First-principles data

Experiment gives Cu2CoGeS4 (I-42m) a density of 4.348 g/cm³ (tetragonal, from X-ray lattice parameters). We ran DFT (r2SCAN) on Cu2CoGeS4 in I-42m and found that its energy above the convex hull is 0.0 meV/atom, its E_coh per atom is 3.98 eV atom⁻¹ and its volumetric mass density is 4.43 g/cm^3.